At the r2SCAN meta-GGA level, amorphous indium tin zinc oxide (In:Sn:Zn = 3:1:2 in atomic ratio) with interstitial hydrogen (averaged across sites) (remark: a learned potential made the glass; not checked against measurements; some of its traps are shallow in r2SCAN, and may ionise in a larger cell) shows an energy as a hydroxyl beside two trapped electrons less that as a hydride (charge -1) of -0.51 eV.
At the r2SCAN meta-GGA level, an O atom (bonded to 2 In and 2 Zn; 3.96 Å from the defect) at interstitial H (charge +1; as a hydroxyl; nearest metals Zn at 2.3 Å, Zn at 2.3 Å, Zn at 2.6 Å, Zn at 2.9 Å and In at 3.0 Å) in amorphous In-Zn oxide (In:Zn = 1:1) (remark: such values missed their lab check; a learned potential made the glass) shows a quadrupole coupling C_Q of ¹⁷O of 2.58 MHz and a field-gradient asymmetry η of 0.78.
According to CCSD(T)//ωB97X-D3(BJ), the gas-phase ligand-exchange reaction GaHF2 + AlH3 → GaH2F + AlH2F (remark: not checked against measurements) has a reaction enthalpy at 298 K of -102.0 kJ/mol.
At the HSE06 hybrid DFT level, vanadium incorporated on the Si sublattice neighboring Cl incorporated on the C sublattice in 4H-SiC (4H polytype, charge +2, spin 1, on the quasi-cubic site of C and the quasi-cubic site of Si, about C3v symmetry, nucleus: C with 3 Si at 1.84 to 1.85 Å and 1 V at 1.98 Å, 1.98 Å from the atom with the most spin, mean of 3 alike) shows an isotropic ¹³C hyperfine coupling a of -10.6 MHz, an axial ¹³C hyperfine coupling b (A∥ = a + 2b) of 1.66 MHz, a net spin on the atom (in its Voronoi cell) of 0.002 electrons, a net s spin on the atom (in its PAW sphere) of -0.003 electrons and a net p spin on the atom (in its PAW sphere) of -0.014 electrons.
At the r2SCAN+rVV10 level, an O atom (in a molecule with no bond to the surface; bonded to H and C; donating an H bond to O) of intact adsorbed 2,2,6,6-tetramethyl-3,5-heptanedione (enol) on SiO2(101) (α-cristobalite, OSiMe3: 2.4 nm⁻², OH: 2.4 nm⁻²) (coverage = 0.61/nm2) (remark: one of several forms of this termination) shows a bond length O-H of 1.02 Å, a bond length O-C of 1.32 Å, a hydrogen-bond length from H to its acceptor (donated to O) of 1.53 Å and a height above the adsorbate-free surface's top heavy atom of 0.0 Å.
At the transition-state theory with Eckart tunneling on r2SCAN-D4//ωB97X-D3(BJ) level, the gas-phase formation of Nb(OH)3F2 and HF from Nb(OH)2F3 and H2O by protonolysis (remark: the same calculation in ωB97M-V missed its lab check on rates; a lower saddle may exist) shows a log10 of the rate constant in cm³ molecule⁻¹ s⁻¹ (100 °C, high-pressure limit) of -15.2, a log10 of the rate constant in cm³ molecule⁻¹ s⁻¹ (200 °C, high-pressure limit) of -14.3, a log10 of the rate constant in cm³ molecule⁻¹ s⁻¹ (300 °C, high-pressure limit) of -14.0 and a log10 of the rate constant in cm³ molecule⁻¹ s⁻¹ (400 °C, high-pressure limit) of -13.9.
At the r2SCAN meta-GGA level, RuSi [Pm-3m] (in shear on (123) along [-1-11], other stresses relaxed) (remark: this method missed its lab check; in r2SCAN an instability sets in before the peak) shows an ideal shear strength (first peak of the true stress) of 19.0 GPa and a ratio of the ideal strength to the shear modulus of 0.148.
At the rev-vdW-DF2 level, dissociation of adsorbed TaF5 into TaF4* and F* on Si-terminated TaSi2(10-12) bearing 6.5 CH3 per nm² (surface cell area 1.53 nm²) (remark: this method missed its lab check on clean surfaces' barriers; the surface itself rearranges; the layer rearranges into a higher form than its reference, and a lower one may exist; getting through the layer probably has a higher barrier) shows an activation barrier from the adsorbed reactant of 0.67 eV and an energy of the transition state relative to the gas-phase reactant of 0.24 eV.
At the r2SCAN meta-GGA level, P solute diffusion along the fcc-Rh Σ7 (321)/[-111] symmetric tilt GB (remark: this method missed its lab check) shows an activation energy including any defect formation (along [-111]) of 1.74 eV, an activation energy including any defect formation (along [1-45]) of 2.02 eV, an activation energy in the easiest direction minus the bulk's of -0.33 eV and an activation energy in the easiest direction minus the bulk's, plus the segregation energy of -2.02 eV.
According to r2SCAN meta-GGA, a Zn atom (bonded to 4 O; 2.71 Å from the defect) at interstitial H (charge -1; as a hydroxyl; nearest metals Zn at 2.5 Å, Ga at 2.7 Å, In at 2.7 Å, Zn at 2.7 Å and In at 2.9 Å) in In-Ga-Zn oxide (amorphous, 3:1:1 metal atomic ratio) (remark: such values missed their lab check; a learned potential made the glass; it may ionize in a larger cell; metals trap two of the electrons, and in HSE06 such forms are almost never as stable as charge +1) has a quadrupole coupling C_Q of ⁶⁷Zn of 19.8 MHz and a field-gradient asymmetry η of 0.80.
At the DFT (PBEsol) level, the band of the antisymmetric Ga-C stretch of CH2 bonded to C and Ga (one mode per cell) at the reacting site after the step O-H* + GaEt3 → O-GaEt2* + C2H6 on hydroxylated monoclinic HfO2(-111), with 2.3 terminal OH and 2.3 bridging OH per nm² (1.3 nm² cell) (remark: not checked against measurements; the product may have lower forms; rough, from few k-points) shows an infrared intensity (per cell, summed over both in-plane directions) of 62 km/mol.
According to rev-vdW-DF2, HCOOH adsorbed on C6H6-precovered Mo(321) with 1.2 C6H6 per nm² (surface cell area 1.67 nm²) has a shortest bond from adsorbate O to surface Mo of 2.01 Å, a shortest bond from adsorbate C to surface Mo of 2.28 Å, a longest O-C bond length within the adsorbate of 1.46 Å, a C-H bond length within the adsorbate of 1.10 Å and a O-H bond length within the adsorbate of 0.99 Å.
At the rev-vdW-DF2 level, CH3CH2CH2C adsorbed on the Al/Ru termination of RuAl(110) shows a net Bader charge on the adsorbate of -0.60 e, a work function change on adsorption (one adsorbate per 1.01 nm²) of -0.55 eV and a highest harmonic wavenumber of the adsorbate of 3006 cm-1.
At the PBEsol ΔSCF on r2SCAN+rVV10 geometries level, a Br atom (bonded to Hf; accepting an H bond from N; one of 4 alike) of intact adsorbed HfBr4 on NH-terminated TiN(111) (1 ML of NH on the sites of the next N layer) (coverage = 1.08/nm2) (remark: not checked against measurements; an idealized termination) shows a core-level Br 3d5/2 binding-energy shift (relative to Br bonded to Hf in gaseous HfBr4, after adding the adsorbate-free surface's work function) of -5.37 eV.
At the r2SCAN meta-GGA level, F on O's site next to N on O's site in rutile SnO2 [P42/mnm] (charge 0, C2v symmetry, local vibrational mode: the highest of 3) (remark: its lab check passed, but had no case like this; may lie within the host's longitudinal optical band) shows a harmonic wavenumber of 818 cm-1 and a harmonic wavenumber (¹⁵N in place of ¹⁴N at the defect's N) of 796 cm-1.
At the r2SCAN meta-GGA level, one impact of a neutral 35 eV Ar atom on Cl-terminated Si0.5Ge0.5(100)-(2×1) (one Cl per dimer atom) (θ_in = 0°, aimed 0.1 Å from the topmost atom, here Cl, along a line 0.10 Å from Cl 2.0 Å above the top and 0.75 Å from Ge in the top level, surface at 0 K, at peak projectile force) (remark: not checked against measurements; one trajectory, not a mean) shows a potential energy (relative to the slab at rest and the projectile far away) of 18.79 eV.